Simulation summary

formula, case, method, remark, result
Hf on Zn's site with added H near the interface of amorphous HfO2 on amorphous InGaZn4O7, 2.1 Å into the amorphous InGaZn4O7 from interface 1, hybrid DFT (HSE06), one site in one model; not checked against measurements, "Eb(H) at EF = EV of a-InGaZn4O7 (vs. free H atom, Eb > 0 means bound) 5.42 eV; energy gain on capture of a free H atom (positive if bound), Fermi level at the centre of the a-InGaZn4O7 gap 4.19 eV; Eb(H) at EF = EC of a-InGaZn4O7 (vs. free H atom, Eb > 0 means bound) 2.95 eV"
V_O + H near the interface of a-Al2O3 on bixbyite In2O3(001), depth into In2O3 (bixbyite) from interface 1: 2.4 Å, HISS, one site in one model; the passivant doesn't stay bonded at the defect; its depth differs with its charge; not checked against measurements, "BE w.r.t. free H atom (EF at bixbyite In2O3 VB edge, positive = bound) 5.63 eV; binding energy relative to an isolated H atom with the Fermi level at midgap of bixbyite In2O3 (positive = bound) 3.85 eV"